{"formula": "pyrite PdN2", "case": "(0 0 1) slab, d_slab = 12.1 Å", "xc": "PBEsol", "mean nearest-neighbour distance [Å]": 1.493, "film thickness t from the outermost nuclear positions [Å]": 11.91, "shortest interatomic distance [Å]": 1.217}
{"formula": "Lu4PdAuCu2", "sg": "No. 6", "xc": "PBEsol", "average volume per atom [Å³ per atom]": 20.3}
{"formula": "MnPdTe4", "case": "(010)-cut slab, film thickness ca. 8 Å, Miller–Bravais indices {11-20} in the hexagonal parent, Cd substitution at the outermost Mn positions", "xc": "HSE12s", "max. atomic spin moment m_s [μB]": 4.061}
{"formula": "La3Ni2Si3", "sg": "Cmcm", "case": "(110) surface, 7.6 Å film", "xc": "HSE06", "N(E) within ~0.2 eV of E_F [states/eV per atom]": 0.506}
{"formula": "ZnBiInS4", "sg": "Imma", "case": "neutral In vacancy, 28-atom cell, from the pure elements", "xc": "r2SCAN+D4", "remark": "doubtful: it includes the strain energy of another functional's geometry", "E_form [eV]": 4.67}
{"formula": "V4SiSb2", "sg": "No. 140", "case": "(1 0 1) slab, d_slab = 4.2 Å", "xc": "r²SCAN", "electron work function [eV]": 4.51}
{"formula": "YPtSn", "sg": "P31m", "case": "Ta substituting for Y, 1 in 9", "xc": "HSE06", "N(E) within ~0.4 eV of E_F [states/eV per atom]": 0.238}
{"formula": "Ti3MnRh2", "sg": "No. 123", "xc": "MVS", "N(E) within ~0.4 eV of E_F [states/eV per atom]": 0.720}